First-principles data

We ran transition-state theory on r2SCAN+rVV10 on (cyclopentadienyl)tris(dimethylamido)hafnium adsorbed on a full inhibitor layer of methanethiol (bound by MeSH → CH3S* + ½ H2; 6.3 per nm²) on clean (0001) surface of ruthenium (A = 1.57 nm² per cell) (remark: not checked against measurements; with estimated vibrations) and found that its log10 of the first-order rate constant for molecular desorption in s⁻¹ at 150 °C is 12.1.
When tetrakis(dimethylamido)hafnium adsorbed on a full inhibitor layer of benzotriazole (bound by benzotriazole + OH* → C6H4N3* + H2O; 2.1 per nm²), less one molecule per cell, on non-crystalline SiO$_2$ with 4.1 surface OH groups per square nanometer (A = 1.45 nm² per cell) is calculated with transition-state theory on HSE06-D3(BJ)//r2SCAN+rVV10 (remark: not checked against measurements; one patch of a glass that a learned potential made; the reference layer relaxed to a lower form; the slab has a lower form; with estimated vibrations), the log10 of the first-order rate constant for molecular desorption in s⁻¹ at 150 °C is 11.4.
When tetrakis(dimethylamido)hafnium adsorbed on a full inhibitor layer of iodoethane (bound by EtI → C2H5* + I*; 2.7 per nm²) on clean (111) surface of copper (A = 1.48 nm² per cell) is calculated with transition-state theory on rev-vdW-DF2//r2SCAN+rVV10 (remark: not checked against measurements; with estimated vibrations), the log10 of the first-order rate constant for molecular desorption in s⁻¹ at 150 °C is 12.9.
We ran transition-state theory on rev-vdW-DF2//r2SCAN+rVV10 on bis(tert-butylimido)bis(dimethylamido)molybdenum adsorbed on a full inhibitor layer of acetylacetone (enol) (bound by Hacac + NH2* → C5H7O2* + NH3; 3.4 per nm²), less one molecule per cell, on amorphous Si$_3$N$_4$ surface with 4.3 NH$_2$ nm⁻² and 4.3 NH nm⁻² (A = 1.16 nm² per cell) (remark: not checked against measurements; crowded by its periodic images; one patch of a glass that a learned potential made; the slab has a lower form; with estimated vibrations) and found that its log10 of the first-order rate constant for molecular desorption in s⁻¹ at 150 °C is 11.7.
When MoO2Cl2 adsorbed on a full inhibitor layer of hexafluoroacetylacetone (enol) (bound by Hhfac + OH* → C5HO2F6* + H2O; 2.7 per nm²), less one molecule per cell, on amorphous Al2O3 with 7.2 OH per nm² (1.11 nm² cell) is calculated with transition-state theory on r2SCAN+rVV10 (remark: not checked against measurements; one patch of a glass that a learned potential made; the slab has a lower form; with estimated vibrations), the log10 of the first-order rate constant for molecular desorption in s⁻¹ at 250 °C is 11.9.
We ran transition-state theory on r2SCAN+rVV10 on tetrakis(dimethylamido)hafnium adsorbed on a full inhibitor layer of isopropanol (bound by iPrOH → C3H7O* + ½ H2; 4.0 per nm²), less one molecule per cell, on bare W(110) (1.48 nm² cell) (remark: not checked against measurements; with estimated vibrations) and found that its log10 of the first-order rate constant for molecular desorption in s⁻¹ at 150 °C is 11.8.
We ran transition-state theory on rev-vdW-DF2//r2SCAN+rVV10 on tricarbonyl(trimethylenemethane)ruthenium adsorbed on a full inhibitor layer of butanethiol (bound by BuSH + OH* → C4H9S* + H2O; 3.3 per nm²) on non-crystalline HfO$_2$ with 6.7 surface OH groups per square nanometer (A = 1.19 nm² per cell) (remark: not checked against measurements; one patch of a glass that a learned potential made; with estimated vibrations) and found that its log10 of the first-order rate constant for molecular desorption in s⁻¹ at 150 °C is 12.3.
When (dimethylamino)trimethylsilane adsorbed on Si(110):H with one Si–H bond per top-layer atom (A = 1.25 nm² per cell) is calculated with transition-state theory on ωB97M-V//r2SCAN+rVV10 (remark: not checked against measurements), the log10 of the first-order rate constant for molecular desorption in s⁻¹ at 150 °C is 11.8 and the log10 of the first-order rate constant for molecular desorption in s⁻¹ at 250 °C is 12.8.